Computed values

At the HSE level, Mn on Hf's site in HfSiO4 (I41/amd) (charge +2, spin 5/2, about Cs symmetry, nucleus: Si with 4 O at 1.60 to 1.64 Å, 3.51 Å from the atom with the most spin) shows an integrated spin magnetization in the atom's Voronoi volume of -0.017 electrons, a s-orbital spin population in the atom's PAW sphere of -0.006 electrons, a spin-up minus spin-down p occupation in the atom's PAW sphere of -0.014 electrons and a d contribution to the site's PAW-sphere spin magnetisation of -0.001 electrons.

At the DD-r2SCAN level, a complex of substitutional carbon on the oxygen site and the hydrogen interstitial in α-Al$_2$O$_3$ (R-3c, #167) (μ$_{tot}$(q = +3) = 0 μB, μ$_{tot}$(q = +2) = 1 μB, q = +2 in a metastable atomic configuration) (remark: it has rearranged away from the named sites; one charge is never the lowest (negative U); such values missed their lab check) shows a reorganisation energy λ for q = +3, starting at the q = +2 equilibrium geometry of 3.28 eV and a reorganisation energy λ for q = +2, starting at the q = +3 equilibrium geometry of 4.40 eV.

At the r²SCAN level, an O atom (bonded to 3 In; to 4 In without the defect; 3.10 Å from the defect) at interstitial H (charge -1; as H on metal; nearest metals In at 2.0 Å, In at 2.1 Å, In at 2.4 Å, In at 2.8 Å and In at 3.3 Å) in amorphous In2O3 (remark: not checked against measurements; a learned potential made the glass; usually not the lowest form at this charge; without the cell's charged background, about 0.2 eV higher per unit of positive charge; with the core hole its sign may differ) shows an initial-state ΔBE(O 1s) vs. the O mean in the defect-free film of -0.17 eV and an initial-state chemical shift of the O 1s XPS binding energy from the same atom's defect-free value of -0.24 eV.

At the r2SCAN+rVV10 level, the etch step CF4(g) → CF2 (on 1 Al) + 2 F (each on 1 Al) (CF4 breaking its C-F bond) on Al(111) at zero adsorbate coverage (1.10 nm² slab cell) (remark: not checked against measurements) shows a ΔE$_{ads}$ before reaction (negative if bound) of -0.16 eV and a reaction energy referenced to the separated reactants of -1.81 eV.